{"formula": "intermetallic Pd5Cu3", "sg": "Cmmm", "case": "Au_{Cu} center (next to 2 Cu and 10 Pd), 1 in every 12 substituted", "xc": "r2SCAN+SOC", "remark": "doubtful: it includes the strain energy of another functional's geometry", "energy of substitution [eV]": 0.05}
{"formula": "intermetallic Pd4Ag3Cu", "sg": "C2/m", "case": "Au_{Ag} center (next to 4 Ag and 8 Pd), 1 in every 12 substituted", "xc": "DFT (r2SCAN)", "energy of substitution [eV]": -0.15}
{"formula": "Ca2MnI6", "case": "S substituting for I in a sheet, 1 in 24", "xc": "MACE-MPA-0 (machine-learned potential)", "energy of substitution [eV]": 0.67}
{"formula": "Cd4ZnSTe4", "sg": "Cm", "case": "Br_{Te} center (site 2 of 4), 1 in every 12 substituted", "xc": "DFT (r2SCAN)", "remark": "doubtful", "energy of substitution [eV]": 0.50}
{"formula": "intermetallic TiCo2Ni3Al4", "sg": "P4mm", "case": "Pb_{Al} center (site 3 of 4), 1 in every 16 substituted", "xc": "AM05", "remark": "doubtful: it includes the strain energy of another functional's geometry", "energy of substitution [eV]": 2.86}
{"formula": "intermetallic Au6CuInSn8", "sg": "P-3m1", "case": "Bi_{Sn} center (site 2 of 4), 1 in every 24 substituted", "xc": "hybrid DFT (HSE06)", "energy of substitution [eV]": 0.30}
{"formula": "Ti2InAl", "sg": "P4/mmm", "case": "Nb substituting for Ti, 1 in 16", "xc": "PET-OMAD-S (machine-learned potential)", "energy of substitution [eV]": 0.28}
{"formula": "ordered GaAs0.25Sb0.75", "sg": "P-4m2", "case": "Pb_{Ga} center (next to 2 As and 2 Sb), 1 in every 16 substituted", "xc": "DFT (LDA)", "remark": "doubtful: it includes the strain energy of another functional's geometry", "energy of substitution [eV]": 1.07}